a-HfO$_{2}$ with OH at 6.7 per nm², then chlorine-substituted (Cl for OH, 1.7 per nm²), recoil ejection of Cl from the surface, outward normal impulse on the chlorine atom, bound to the surface via 2 hafnium neighbors and recessed 2.32 Å from the highest atom, 1.19 nm² simulation cell at 0 K | HSE06 on r2SCAN geometries (remark: not checked against measurements; a learned potential made the glass) | neutral Cl removal energy at frozen geometry: 5.65 eV
H-terminated Si(110) with an additional 4.8 H per nm², recoil ejection of H from the surface, 1.25 nm² slab at 0 K, outermost H launched along the outward normal, 1 bond to substrate Si | RPBE on r2SCAN geometries (remark: the same calculation in r2SCAN missed its lab check on differences between elements' cohesive energies) | neutral H removal energy at frozen geometry: 3.68 eV